Calculated properties

1. missing arsenic atom near the interface of Al₀.₂₅Ga₀.₇₅As coherently grown on GaAs(001), 5.0 Å into Al₀.₂₅Ga₀.₇₅As from interface 1, local environment 1 Al + 3 Ga: r2SCAN meta-GGA (remark: one site in one model; one charge is only metastable; the same calculation in HSE06 missed its lab check) E_t − E_v (+3/+2), GaAs -0.22 eV, E_t − E_v (+3/+1), GaAs -0.35 eV, E_t − E_v (+2/+1), GaAs -0.48 eV
2. amorphous Ga-Zn oxide (Ga:Zn = 1:5), O atom (bonded to 1 Ga and 3 Zn; to 1 Ga and 2 Zn without the defect; 3.00 Å from the defect) at an O vacancy holding one H (charge +1; as H on metal; the missing O was bonded to 4 Zn; nearest metals Zn at 1.8 Å, Zn at 1.9 Å, Zn at 2.6 Å, Zn at 2.7 Å and Zn at 3.1 Å): LAK on r²SCAN geometries (remark: such values missed their lab check; a learned potential made the glass) C_Q(¹⁷O) 2.47 MHz
3. adsorbate-free Rh(111), band of the symmetric Rh-F stretch of F bonded to three Rh (one mode per cell) at the reacting site before the step F* + BF2* → BF3 (earlier: BF3 dissociates at its bond to F), 1.0 nm² surface cell: r²SCAN+rVV10 mean internuclear distance r of the bonds taking part in the stretch 2.213 angstrom, Cartesian force constant of the bonded pair projected onto the bond axis 2.9 eV/Å²
4. HfZrO4 (Cmmm), Cr on Zr's site: HSE06 hybrid DFT (remark: less sure for a partly filled d or f shell; a charge may not be stable; the host's gap may be too narrow; this method missed its lab check) ε(+2/+1) − E_v 0.16 eV, E_c − ε(+2/+1) 5.20 eV
5. monoclinic ZrO₂ (P2₁/c), Zr-site Cd, total magnetic moment 1 μB for q = -1 and 0 μB for q = -2: r2SCAN meta-GGA (remark: one charge is never the lowest (negative U)) mass-weighted displacement ΔQ between charge states -1 and -2 2.11 amu^½ Å, maximum atomic displacement between charge states -1 and -2 0.20 angstrom
6. m-HfO₂, N at an interstitial site complexed with Hf-site Nb, charge -1, spin 1/2, about C1 symmetry, nucleus: Hf with 7 O at 2.02 to 2.28 Å, 3.28 Å from the atom with the most spin: PBEsol on HSE06 geometries (remark: hardly checked against measurements for such a metal; this charge is never the stable one; the isotropic part lacks core polarization) ¹⁷⁷Hf Fermi contact hyperfine interaction 6.61 MHz, ¹⁷⁷Hf dipolar HFC A_dip (A∥ = A_iso + 2A_dip) 0.25 MHz
7. adsorbed N₂H₄ → adsorbed NH₂NH + adsorbed H on Ru(101̄5) bearing 1.2 adsorbed chd per nm², 1.69 nm² cell, chd: 1,3-cyclohexadiene: harmonic transition-state theory on r²SCAN+rVV10//rev-vdW-DF2 (remark: the same calculation in rev-vdW-DF2 missed its lab check on clean surfaces' barriers; any barrier to entering the layer is left out) common logarithm of the reaction probability per surface collision from the gas phase at 300 °C, layer blocking not included 0.0
8. amorphous InGaZnO_x (In/Ga/Zn molar ratio 3/1/2), Ga atom (with a share of the trapped electrons; neighbours O at 1.90, 1.94 and 1.95 Å; nearest metal Zn at 2.49 Å; 1.61 Å from the defect) at an O vacancy with one H 3.6 Å away (charge -1; as H on metal; the missing O was bonded to 3 In and 1 Ga; the metals nearest to the vacant site are Zn at 1.5 Å, Ga at 1.6 Å, In at 2.5 Å, Zn at 2.8 Å and Zn at 3.5 Å): LAK on r²SCAN geometries (remark: such values missed their lab check; a learned potential made the glass; it may ionize in a larger cell; metals trap two of the electrons, and in HSE06 such forms are almost never as stable as charge +1) ⁷¹Ga quadrupole coupling C_Q (eQV_zz/h) -19.1 MHz, asymmetry η_Q of the quadrupole coupling tensor 0.39